First-principles data

Q: What does rev-vdW-DF2//r²SCAN+rVV10 give for the reaction H2S(g) → S(surface) + H2(g) on Ge(100)-p(2×2) + 0.8 S/nm², adsorbed on the bare buckled-dimer surface (1.28 nm² surface cell) (remark: r2SCAN+rVV10 missed its lab check on metals)?
A: The average ΔE of reaction over the coverage range from zero to the present coverage is -0.64 eV.

Task: estimate the RPBE//r²SCAN+rVV10 result for the reaction HCl(g) → Cl(surface) + 1/2 H2(g) on initially bare 4H-SiC(112̄0) after adsorption of 18.6 Cl per nm² (1.07 nm² surface cell) (remark: r2SCAN+rVV10 missed its lab check on metals; a rebuilt layer, which a real surface needn't reach).
Answer: average ΔE of reaction over the coverage range from zero to the present coverage -0.19 eV

Q: What does r²SCAN+rVV10 give for the reaction 1/2 F2(g) → F(surface) on Ru(101̄0) + 4.4 F/nm² (adsorbed on the bare surface) (0.92 nm² surface cell) (remark: this method missed its lab check; its electronic state is in doubt; r2SCAN+rVV10's magnetism here may be an artefact)?
A: The average ΔE of reaction over the coverage range from zero to the present coverage is -3.57 eV and the mean energy of reaction for raising the coverage from 2.2 per nm² to this value is -3.56 eV.

Q: What does r²SCAN+rVV10 give for the reaction HCl(g) → HCl(surface, split or whole) on hydroxylated α-Al2O3(1-102), with 4.1 terminal OH and 4.1 bridging OH per nm², after adsorbing 6.6 HCl per nm² (1.22 nm² surface cell) (remark: not checked against measurements; a rebuilt layer, which a real surface needn't reach; the starting surface has a lower form)?
A: The average ΔE of reaction over the coverage range from zero to the present coverage is -1.44 eV and the mean energy of reaction for raising the coverage from 4.9 per nm² to this value is -0.41 eV.

Q: What does r²SCAN+rVV10 give for the reaction 1/2 N2(g) → N(surface) on clean InP(110) surface after uptake of 2.7 N atoms/nm² (1.47 nm² surface cell) (remark: this method missed its lab check on metals; a rebuilt layer, which a real surface needn't reach)?
A: The average ΔE of reaction over the coverage range from zero to the present coverage is 0.06 eV and the mean energy of reaction for raising the coverage from 1.4 per nm² to this value is -0.48 eV.

Q: What does rev-vdW-DF2//r²SCAN+rVV10 give for the reaction HI(g) → I(surface) + 1/2 H2(g) on initially unpassivated silicon (111), 2×2 adatom model with rest atoms, after adsorbing 11.7 iodine atoms per nm² (1.53 nm² surface cell) (remark: r2SCAN+rVV10 missed its lab check on metals; a rebuilt layer, which a real surface needn't reach)?
A: The average ΔE of reaction over the coverage range from zero to the present coverage is -1.07 eV.